monoclinic HfO2, Os_Hf defect, net spin moment: 2 μB for charge +2, 3 μB for charge +1
functional: DD-r²SCAN + one-dimensional multiphonon theory with HSE06 coupling
remark: a lower electronic state was found; the carrier changes its orbital on the way; the host also self-traps holes; from an extrapolated curve; other routes probably dominate; such values missed their lab check badly, and real capture can be far faster
direct multiphonon-emission cross section for valence-band hole capture at 300 K, q = +1: 1.8e-18 cm²

4H-SiC, (Cl_C–F_i) defect complex, most favourable atomic arrangement for each defect charge
functional: DFT-r2SCAN
remark: not checked against measurements
relaxation volume for q = +2, EF at the VBM: 18.0 Å^3
relaxation volume in charge state +2 with the Fermi level at the conduction band minimum: 18.8 Å^3
slope of defect formation energy vs. (001) biaxial tensile strain, charge state +2, Fermi level at VBM: -540 meV/%
rate of change of the formation energy with uniaxial-stress tensile strain along [100], q = +2, Fermi energy at the valence band edge, lowest value over orientations: -235 meV/%
max ∂E_form/∂ε for [100] uniaxial stress, tension positive, maximum taken over orientations, charge state q = +2, εF = VBM: -178 meV/%

the gas-phase dissociative electron attachment e⁻ + MgI(OH) → Mg(OH)⁻ + I
functional: B2GP-PLYP-D3(BJ)//ωB97X-D3(BJ)
remark: not checked against measurements
reaction threshold energy from thermochemistry at 0 K: 2.38 eV

m-ZrO2(-111) hydroxylated with 4.5 bridging OH nm⁻², MoO2Cl2 adsorbed, 1.33 nm² periodic slab model
functional: r²SCAN+rVV10
remark: not checked against measurements; includes a rearrangement of the surface
E_ads of the molecule (negative = bound): -2.68 eV